Crystal & Symmetry & Method & Volume [Å³/atom] \\
\hline
SnMg₂O₂Se₂ & Cm, no. 8 & PBEsol & 21.3 \\